Calculations on one NO molecule in a-SiOC (9 at.% C, H-free, Si$_{42}$C$_{10}$O$_{64}$ supercell) (bottleneck geometry for a single cell: centre to nearest atom of the empty glass 2.82 Å, shortest guest–glass separation N···O 2.87 Å) with transition-state theory on r2SCAN+rVV10 (remark: not checked against measurements; the glass is a bond-switching model; the search can miss sites where the gas takes an electron or reacts; what the saddle joins is unconfirmed; the top is approximate, as no saddle converged; uncertain by an order of magnitude or more; a real film may be far more permeable) yield a log10 of the permeability in mol/(m s Pa) (that cell's, dilute gas, 25 °C) of -11.6, a log10 of the permeability in mol/(m s Pa) (that cell's, dilute gas, 200 °C) of -12.7, a log10 of the permeability in mol/(m s Pa) (that cell's, dilute gas, 400 °C) of -13.1 and a log10 of the permeability in mol/(m s Pa) (that cell's, dilute gas, 900 °C) of -13.4.
With transition-state theory on r2SCAN+rVV10, we obtain for one CO2 molecule in Si$_{36}$N$_{22}$C$_{28}$H$_{54}$ model of a-SiCN:H at 39 at% H (remark: not checked against measurements; the glass is a bond-switching model; may hold only below about 10^4 Pa; for the intact gas, which may also react with the glass; uncertain by an order of magnitude or more; a real film may be far more permeable; in some cells the top is approximate, as no saddle converged) a log10 of the permeability in mol/(m s Pa) (dilute gas, 25 °C, median over 5 cells) of -19.1.